Calculated properties

At the r2SCAN level, the 193Ir Mössbauer spectrum of intermetallic MoRh₆Ir₂ [C2/m] shows an isomer shift at Ir nuclei with respect to a metallic Ir absorber of 0.85 mm/s.